We ran r²SCAN on B replacing Si at the (114)[1-10] STGB in C11b WSi<sub>2</sub> (most stable site, one solute atom per 0.82 nm²) and found that its minimum B-Si distance from the solute is 2.16 Å, its minimum B-W distance from the solute is 2.26 Å, its net Bader charge of the B solute is -0.91 e and its Voronoi polyhedral volume of the B solute atom is 11.7 Å³.